DFT results

H_i (intralayer) in free-standing monolayer 2H-MoSe2 was studied in hybrid DFT (HSE06) (remark: such sites, shapes and spins missed their lab check), where its distance from H to the nearest Mo atom, charge state q = -1 equals 1.72 Å and its Bader (QTAIM) charge of the H atom, q = -1 equals -0.20 e.